DFT results

DD-RSH-CAM gives the O vacancy in monoclinic Al₂Ge₂O₇ (C2/c) (site 4e at 0 0.67 0.25) a transition level above valence band (+2/0) of 4.08 eV, a transition level below conduction band (+2/0) of 3.87 eV, a transition level above valence band (0/-1) of 7.02 eV, a transition level below conduction band (0/-1) of 0.92 eV, a transition level above valence band (-1/-2) of 7.56 eV and a transition level below conduction band (-1/-2) of 0.39 eV.

r²SCAN with HSE06 band edges predicts that the Si vacancy in hexagonal SrSnSi₃O₉ (P6̄c2) has a transition level above valence band (-1/-2) of 3.12 eV, a transition level below conduction band (-1/-2) of 2.61 eV, a transition level above valence band (-2/-3) of 4.35 eV, a transition level below conduction band (-2/-3) of 1.38 eV, a transition level above valence band (-3/-4) of 4.80 eV and a transition level below conduction band (-3/-4) of 0.93 eV.

DD-RSH-CAM predicts that the Ag vacancy in monoclinic CaAgSbTe₃ (P2₁/m) has a transition level above valence band (0/-1) of 0.00 eV and a transition level below conduction band (0/-1) of 1.23 eV.

DFT (r2SCAN) gives Sn on Hf's site next to interstitial O in monoclinic HfO2 (P21/c) (remark: the host may rearrange around Sn_Hf–O_i(-4)) a transition level above valence band (-2/-4) of 3.91 eV.

r²SCAN+rVV10 with HSE06 band edges predicts that the N vacancy in monoclinic C₁₇H₁₇NO₄Zn (C2) has a transition level above valence band (+1/0) of 0.72 eV, a transition level below conduction band (+1/0) of 4.43 eV, a transition level above valence band (0/-1) of 3.63 eV and a transition level below conduction band (0/-1) of 1.51 eV.

r²SCAN+rVV10 with HSE06 band edges predicts that a Fe-on-Zn substitution in cubic Zn₄TeSe₃ (P4̄3m) has a transition level above valence band (+1/0) of 0.58 eV, a transition level below conduction band (+1/0) of 1.55 eV, a transition level above valence band (0/-1) of 2.06 eV and a transition level below conduction band (0/-1) of 0.07 eV.

hybrid DFT (HSE06) gives an In interstitial in rhombohedral ScInO₃ (R3̄) a transition level above valence band (+3/+1) of 4.06 eV and a transition level below conduction band (+3/+1) of 0.82 eV.

r²SCAN with HSE06 band edges gives an O interstitial in palmierite-type Sr₃(PO₄)₂ (remark: further charges may be stable) a transition level above valence band (+2/+1) of 0.31 eV, a transition level below conduction band (+2/+1) of 7.13 eV, a transition level above valence band (+1/0) of 1.32 eV, a transition level below conduction band (+1/0) of 6.12 eV, a transition level above valence band (0/-2) of 3.40 eV and a transition level below conduction band (0/-2) of 4.04 eV.

hybrid DFT (HSE06) gives Mo on V's site in scheelite-type LuVO4 (I41/a) (remark: further charges may be stable) a transition level above valence band (+1/0) of 3.34 eV and a transition level below conduction band (+1/0) of 0.83 eV.

DD-RSH-CAM gives a Zr-on-Sc substitution in orthorhombic MgScGaO₄ (Imma) (remark: further charges may be stable) a transition level above valence band (+1/0) of 5.98 eV and a transition level below conduction band (+1/0) of 0.45 eV.

r²SCAN with HSE06 band edges gives H at an interstitial site in half-Heusler TaPtGa a transition level above valence band (+1/-1) of 1.18 eV and a transition level below conduction band (+1/-1) of 0.45 eV.

r²SCAN+rVV10 with HSE06 band edges gives a Li-on-Cd substitution in orthorhombic HgCdS₂ (Pmn2₁) a transition level above valence band (+1/-1) of 0.26 eV and a transition level below conduction band (+1/-1) of 0.98 eV.

r²SCAN with HSE06 band edges predicts that interstitial O in MgSe2O5 (Pbcn) (remark: further charges may be stable) has a transition level above valence band (-1/-2) of 2.44 eV and a transition level below conduction band (-1/-2) of 1.96 eV.

hybrid DFT (HSE06) gives a Si-on-Al substitution in triclinic Ga₃AlO₆ (P1̄) a transition level above valence band (+1/0) of 4.59 eV and a transition level below conduction band (+1/0) of 0.04 eV.

r²SCAN with HSE06 band edges gives an Yb-on-Ca substitution in orthorhombic Ca₂Sn (site 4c at 0.16 0.25 0.57) a transition level above valence band (+1/0) of 0.38 eV and a transition level below conduction band (+1/0) of 0.02 eV.

r²SCAN with HSE06 band edges gives the Ge vacancy in tetragonal garnet CaGeO₃ (site 4b at 0 0.25 0.62) a transition level above valence band (-3/-4) of 3.15 eV and a transition level below conduction band (-3/-4) of 1.43 eV.

r²SCAN with HSE06 band edges gives a Tb interstitial in alpha-Tb₂S₃ (remark: further charges may be stable; 4f levels left out) a transition level above valence band (+3/+2) of 1.14 eV, a transition level below conduction band (+3/+2) of 0.18 eV, a transition level above valence band (+2/+1) of 1.24 eV, a transition level below conduction band (+2/+1) of 0.08 eV, a transition level above valence band (+1/0) of 1.30 eV and a transition level below conduction band (+1/0) of 0.02 eV.

hybrid DFT (HSE06) gives interstitial H in AgZn2InS4 (I-42m) a transition level above valence band (+1/-1) of 1.99 eV and a transition level below conduction band (+1/-1) of 0.19 eV.

hybrid DFT (HSE06) gives interstitial O in SrSeO3 (P21/c) (remark: further charges may be stable) a transition level above valence band (0/-2) of 3.56 eV and a transition level below conduction band (0/-2) of 2.33 eV.

hybrid DFT (HSE06) gives a Ru-on-In substitution in bixbyite In₂O₃ (Ia3̄) (site 8a at 0 0 0) a transition level above valence band (+2/+1) of 1.23 eV, a transition level below conduction band (+2/+1) of 1.36 eV, a transition level above valence band (+1/0) of 2.31 eV and a transition level below conduction band (+1/0) of 0.28 eV.

hybrid DFT (HSE06) gives N on Se's site in Zn3SeS2 (Cc) a transition level above valence band (0/-1) of 0.10 eV and a transition level below conduction band (0/-1) of 2.89 eV.

hybrid DFT (HSE06) gives the Ag vacancy in monoclinic AgBi₂Se₃Cl (P2₁/m) a transition level above valence band (+1/-1) of 0.16 eV and a transition level below conduction band (+1/-1) of 0.94 eV.

hybrid DFT (HSE06) gives a Nb-on-U substitution in triclinic Na₂Ba₂UO₂S₄ (P1̄) a transition level above valence band (+1/-1) of 1.18 eV and a transition level below conduction band (+1/-1) of 1.38 eV.

hybrid DFT (HSE06) gives S on As's site in MgAs4 (P41212) (site 8b at 0.02 0.9 0.13) a transition level above valence band (+1/0) of 1.03 eV, a transition level below conduction band (+1/0) of 0.44 eV, a transition level above valence band (0/-1) of 1.34 eV and a transition level below conduction band (0/-1) of 0.13 eV.